Task: estimate the r2SCAN meta-GGA result for Sc3Ir2In (P4/mmm).
Answer: energy of formation -0.94 eV per atom

Q: What does r2SCAN meta-GGA give for LaIrGe (P2₁3)?
A: The energy of formation is -0.94 eV per atom.